Computed values

compound; space group; system; functional; density of states within about 0.2 eV of the Fermi energy [states/eV per atom]
PtSnY; #189; (10-10)-oriented surface, film 12.9 angstroms in thickness; SOGGA; 0.550
Cr2V3; #139; (001)-oriented surface, film 21.8 angstroms in thickness; DFT (PBEsol); 1.069
niobium disulphide (NbS2); #160; -; vdW-DF2; 0.843
AlPd2; #62; (100)-oriented surface, film 8.1 angstroms in thickness; WC; 0.421